DFT results

Compound, System, Theory, Remark, ⁷¹Ga quadrupolar coupling constant C_Q [MHz]
amorphous Ga2O3, "Ga atom (bonded to 4 O at 1.82 to 1.90 Å), defect-free, quenched sample 3", r2SCAN with semicore states, such values missed their lab check; a learned potential made the glass, -18.0
a-In–Ga–Zn–O with cation ratio In:Ga:Zn = 2:2:1, "Ga atom (bonded to 4 O; 3.73 Å from the defect) at interstitial H (charge -1; as H on metal; nearest metals In at 1.8 Å, Ga at 2.7 Å, In at 2.9 Å, Ga at 3.3 Å and Ga at 3.7 Å)", LAK on r2SCAN geometries, such values missed their lab check; a learned potential made the glass; usually not the lowest form at this charge; includes a lasting rearrangement of the glass, 9.1